trigonal TiLi₂N₂ (P3̄m1, trigonal), uniaxially strained by +2.4% along [11̄00], zero transverse strain; DFT-PBEsol; frequency of the lowest Γ-point optical mode (negative values denote imaginary frequencies) 62.45 cm-1; ⟨ε∞⟩ 10.34; long-wavelength index of refraction (isotropic average) 3.215
K2PbHgCl6 (R3); DFT-r2SCAN; heat of formation -1.54 eV atom⁻¹